Calculated properties

MnTi (space group Pm-3m) by PBE → energy of formation -0.23 eV/atom